Calculations on Mo(CO)6 adsorbed on a full inhibitor layer of butyl(dimethylamino)dimethylsilane (bound by SiMe2(nBu)(NMe2) → SiC8H20N* + ½ H2; 2.0 per nm²), less one molecule per cell, on clean W(110) (1.48 nm² of surface per supercell) with optB88-vdW//r2SCAN+rVV10 (remark: not checked against measurements; its electronic state is in doubt) yield an adsorption energy for molecular (undissociated) adsorption, negative if favourable of -0.75 eV.
With r2SCAN+rVV10, we obtain for bis(ethylbenzene)molybdenum adsorbed on a full inhibitor layer of butanethiol (bound by BuSH → C4H9S* + ½ H2; 5.6 per nm²), less one molecule per cell, on bare TiN(100) (1.78 nm² cell) (remark: not checked against measurements; a structure isn't fully relaxed; its electronic state is in doubt; the reference layer relaxed to a lower form) an adsorption energy for molecular (undissociated) adsorption, negative if favourable of -0.72 eV.
Calculations on tricarbonyl(1,3-cyclohexadiene)ruthenium adsorbed on a full inhibitor layer of (dimethylamino)trimethylsilane (bound by SiMe3(NMe2) + H* → SiC3H9* + C2H7N; 0.7 per nm²) on methylated amorphous SiO2 as a model for SiOCH, with 2.8 Si–CH3 nm⁻² and 1.4 OH nm⁻² (1.45 nm² of surface per supercell) with ωB97M-V//r2SCAN+rVV10 (remark: not checked against measurements; one patch of a glass that a learned potential made; the slab may have a lower form) yield an adsorption energy for molecular (undissociated) adsorption, negative if favourable of -0.70 eV.
With rev-vdW-DF2//r2SCAN+rVV10, we obtain for tetrakis(dimethylamido)hafnium adsorbed on a full inhibitor layer of butylamine (bound by BuNH2 → C4H11N*; 1.7 per nm²) on amorphous Si3N4 with surface densities of 4.3 NH2 and 4.3 NH per nm² (1.16 nm² of surface per supercell) (remark: not checked against measurements; one patch of a glass that a learned potential made; the reference layer relaxed to a lower form; the slab has a lower form) an adsorption energy for molecular (undissociated) adsorption, negative if favourable of -0.90 eV.
Calculations on WF6 adsorbed on a full inhibitor layer of bis(dimethylamino)dimethylsilane (bound by SiMe2(NMe2)2 + H* → SiC4H12N* + C2H7N; 1.8 per nm²) on a-Al2O3 slab with 7.2 surface OH per nm² (1.11 nm² of surface per supercell) with optB88-vdW//r2SCAN+rVV10 (remark: not checked against measurements; one patch of a glass that a learned potential made; the slab has a lower form) yield an adsorption energy for molecular (undissociated) adsorption, negative if favourable of -0.49 eV.
With ωB97M-V//r2SCAN+rVV10, we obtain for tetrakis(tert-butoxo)hafnium adsorbed on a full inhibitor layer of bis(dimethylamino)dimethylsilane (bound by SiMe2(NMe2)2 + H* → SiC4H12N* + C2H7N; 1.7 per nm²) on a-HfO2 slab with 6.7 surface OH per nm² (1.19 nm² of surface per supercell) (remark: not checked against measurements; crowded by its periodic images; one patch of a glass that a learned potential made) an adsorption energy for molecular (undissociated) adsorption, negative if favourable of -1.37 eV.
With rev-vdW-DF2//r2SCAN+rVV10, we obtain for pyridine adsorbed on native copper oxide modeled as Cu2O(100) with 5.6 bridging OH nm⁻² (1.43 nm² of surface per supercell) (remark: not checked against measurements) an adsorption energy for molecular (undissociated) adsorption, negative if favourable of -0.65 eV.
Calculations on bis(2,4-dimethylpentadienyl)ruthenium adsorbed on clean Ru(0001) (1.01 nm² of surface per supercell) with RPBE//r2SCAN+rVV10 (remark: not checked against measurements; crowded by its periodic images; the adsorbed molecule has a nearly broken bond) yield an adsorption energy for molecular (undissociated) adsorption, negative if favourable of 0.47 eV.
Calculations on MoCl5 adsorbed on a full inhibitor layer of p-toluidine (bound by toluidine → C7H8N* + ½ H2; 2.0 per nm²) on bare Mo(110) (1.54 nm² cell) with r2SCAN+rVV10 (remark: not checked against measurements; the adsorbed precursor is ionized, so this holds only at about one per cell) yield an adsorption energy for molecular (undissociated) adsorption, negative if favourable of -3.11 eV.